Computed values

compound	space group	method	result
MgFeV(P2O7)2	P1	r²SCAN+U	elastic modulus c44 41.8 GPa; elastic modulus c55 56.8 GPa; elastic modulus c66 40.3 GPa; elastic modulus c14 11.0 GPa; elastic modulus c15 20.5 GPa; elastic modulus c16 8.5 GPa
SiO₂ (silica)	P2₁3	r²SCAN	distance between the nearest silicon and oxygen atoms 1.60 angstrom
HfMgNa₂O₄	P2/m	HSE06	theoretical band gap 5.7 eV
Mn₂O₁₀P₃	P1̄	r²SCAN+U	fully spin-polarised energy range at the top of the valence band 1.18 eV; opposite-spin conduction band edge above the CBM 2.28 eV
Gd₁₀S₁₉	P4₂/n	r²SCAN	smallest sulfur–sulfur separation d_min 2.15 angstrom; distance between the nearest gadolinium and sulfur atoms 2.80 angstrom
AsRb₂SbYb₂	P4mm	r²SCAN+rVV10	V/N 37 A^3/atom
AgAuBa₂Zn	P2₁/m	r²SCAN	distance between the nearest silver and zinc atoms 2.68 angstrom; distance between the nearest gold and zinc atoms 2.70 angstrom; distance between the nearest barium and gold atoms 3.33 angstrom
BrI₂PbTl	Cmcm	r²SCAN+rVV10	formation energy relative to the convex hull 3 meV/atom; E_coh per atom 2.80 eV atom⁻¹; mass per unit volume 6.45 g/cm3; ΔHf (incl. SOC) -0.744 eV atom⁻¹